Simulation summary

InMe3 adsorbed on bare bixbyite Y2O3(111), molecular adsorption, coverage 0.52 nm⁻²
functional: r2SCAN+rVV10
deformation energy of the surface: 0.21 eV
deformation energy of the adsorbate: 0.32 eV
interaction energy of the deformed adsorbate and surface: -2.65 eV
nonlocal dispersion term of the adsorption energy: -0.42 eV

Si(100)-(2×1) surface with every surface dimer terminated by one H per atom, etch step (*Ge)(*Si)(*SiH)SiH + HCl(g) → (*Ge)(*SiH)SiHCl + *SiH (HCl breaking the Si-Si back bond; Ge in place of one of the site's Si neighbours), simulation cell with a 1.18 nm² cross-section parallel to the surface
functional: HSE06-D3(BJ)//r2SCAN+rVV10
remark: r2SCAN+rVV10 missed its lab check on barriers; a higher saddle may lie on the way; other bonds change too
activation barrier (from the adsorbed state): 1.67 eV
transition-state energy (relative to the separated reactants): 1.45 eV
reverse barrier: 1.67 eV
overall barrier (largest rise from any state to a later one): 1.67 eV

charge-compensated Co-doped tetragonal ZrO2 (P42/nmc) with Co on 6.25% of cation sites and vacancies on 3.12% of O sites, zero pressure, one Zr30Co2O62 SQS
functional: HSE06
remark: not checked against measurements
mean optical permittivity: 4.66

bilayer H-MoTe2 at 0° twist with the stacking sequence AbA BcB, biaxial strain ε = -4%, site order: bottom to top, uppercase = anion
functional: HSE06 on r2SCAN+rVV10 geometries
remark: not checked against measurements
computed band gap: 1.3 eV

a-GaZnO (Ga:Zn = 2:1), Zn atom (neighbours O at 1.92, 1.92 and 2.00 Å; nearest metal Ga at 2.62 Å; 4.79 Å from the defect) at an O vacancy holding one H (charge 0; as H on metal; the missing O was bonded to 2 Ga and 1 Zn; nearest metals Zn at 1.8 Å, Ga at 1.8 Å, Ga at 2.4 Å, Ga at 3.0 Å and Ga at 3.3 Å)
functional: r2SCAN
remark: not checked against measurements; a learned potential made the glass; the isotropic part lacks core polarization; this form is never the stable one in HSE06
isotropic ⁶⁷Zn hyperfine coupling: 124 MHz
principal ⁶⁷Zn hyperfine value (smallest in size): 114 MHz
principal ⁶⁷Zn hyperfine value (middle in size): 115 MHz
principal ⁶⁷Zn hyperfine value (largest in size): 144 MHz

a free-standing (110) film of 3 cation layers cut from polar orthorhombic (Pca21) HfO2, polar axis c, bare
functional: r2SCAN+rVV10
remark: not checked against measurements; it may have no barrier to the lower form; only metastable
mean cation Bader charge in cation layer 1 (counted from the surface, mean of both faces): 2.57 e
mean cation Bader charge in cation layer 2 (counted from the surface, mean of both faces): 2.65 e

RuSn2 [I4/mcm], r2SCAN structure
functional: r2SCAN
product ρλ of resistivity and mean free path (constant mean free path, along a): 10.0 ×10⁻¹⁶ Ω m²
product ρλ of resistivity and mean free path (constant mean free path, along c): 13.5 ×10⁻¹⁶ Ω m²
product ρλ of resistivity and mean free path (constant mean free path, from the conductivity's mean over directions): 11.0 ×10⁻¹⁶ Ω m²

monocation [Co(NO2)(H2O)4]⁺ in water solution, distorted octahedral, quartet, ligand bound by 2 O; ligand, in any protonation state: nitrite
functional: ωB97M-V/SMD//B3LYP-D4 with no outer waters
intrinsic atomic orbital charge on Co: 1.38 e
intrinsic atomic orbital charge on the NO2 ligand: -0.75 e
mean intrinsic atomic orbital charge per water ligand: 0.09 e
intrinsic atomic orbital charge on the most positive H: 0.439 e
spin population on Co: 2.80

the reaction Ir(acac)3* → Ir(acac)2* + acac* on Al/Ir-terminated IrAl(110), acac: acetylacetonate
functional: r2SCAN+rVV10//rev-vdW-DF2
remark: the same calculation in rev-vdW-DF2 missed its lab check; DFT didn't follow the whole path
activation barrier from the adsorbed reactant: 0.87 eV
energy of the transition state relative to the gas-phase reactant: -0.69 eV

the reaction CHOH* → CH* + OH* on Ir(111) precovered with 7.8 CH per nm², 1.03 nm² cell
functional: rev-vdW-DF2
C-O distance in the transition state (breaking bond): 2.11 Å
magnitude of the transition state's imaginary frequency (rigid slab): 323 cm-1
net Bader charge on the adsorbate in the transition state: -0.53 e
zero-point correction to the forward barrier: -0.07 eV

the aqueous equilibrium [Fe(C3H4N2)(H2O)5]³⁺ + C3H4N2 ⇌ [Fe(C3H4N2)2(H2O)4]³⁺ + H2O, ligand, in any protonation state: pyrazole
functional: LC-ωPBE-D3(BJ)/SMD//B3LYP-D4 with no outer waters
remark: the same calculation in ωB97M-V/SMD missed its lab check; the method's mean absolute error on like measurements is 8.8 log units
log10 of the binding constant at 25 °C: 4.1

P42/nmc tetragonal HfO2 containing 3.12% silicon and 3.12% tin on the metal sites, zero pressure, one Hf30SiSnO64 SQS
functional: HSE06
remark: not checked against measurements; the tetragonal cell is distorted, and is tetragonal only on average
computed band gap (counting any defect levels): 5.8 eV